DFT results

At the r2SCAN+rVV10 level, Ga3Se4 (P-43m) shows an unscreened Drude plasma energy of 3.58 eV, a lowest volume plasmon energy E_p of 1.38 eV, a width of the transparency window above the plasmon of 0.00 eV, a solar absorptance α_s (opaque) of 66 %, a daylight transmittance of a 10 nm film of 93 % and a mean ε2 over 800–2500 nm (interband only, no Drude term) of 3.3.
At the r2SCAN+U level, BiFe2ScO6 (#146) shows a cell volume per atom of 11.7 Å^3/atom.
At the r2SCAN level, Sr2Ag4In3Sn (#115) shows a silver 4d occupation number per atom of 9.8, an occupied Ag 4d band center relative to the Fermi level of -5.13 eV, an indium 5s occupation number per atom of 1.5, an occupied In 5s band center relative to the Fermi level of -5.52 eV, an indium 5p occupation number per atom of 2.6 and an occupied In 5p band center relative to the Fermi level of -2.19 eV.
At the r2SCAN level, SrLa3Zn4 (#123) shows a Sr-site V_zz of 0.31 ×10²¹ V/m², an EFG asymmetry parameter η at the Sr site of 0.00, a size of the Sr NMR quadrupolar coupling C_Q of 2.27 MHz, a highest NQR transition frequency for Sr of 0.379 MHz, a Zn-site V_zz of -0.45 ×10²¹ V/m² and an EFG asymmetry parameter η at the Zn site of 0.36.